Computed values

r2SCAN gives MnNiZn2 (I4/mmm, tetragonal) a mean Bader charge (Mn) of 0.55 e, a mean Bader charge (Ni) of -0.43 e and a mean Bader charge (Zn) of -0.06 e.